Simulation summary

compound; system; method; remark; transition level above valence band of Si (0/-1) [eV]
interstitial H near the SiO2/Si(001) interface; 7.1 Å into the Si from interface 1, bonded to 2 Si at charge +1, bonded to 1 Si at charge -1; DFT-r2SCAN; "one site in one model; a metastable level in HSE06; its depth differs with its charge; the same calculation in HSE06 missed its lab check"; 0.53
a Si dangling bond (backed by two Si and one O) near the interface of HfO2/nitrided SiO2 on Si(001); 0.4 Å into the Si from interface 4, the lower (001) face of Si against SiO2; TASK; "one site in one model; the same calculation in HSE06 failed its lab check"; 0.84